{"compound": "B1 Be1 Li1 O3", "space_group": "P-1", "method": "r²SCAN+rVV10", "B_0 [GPa]": 108}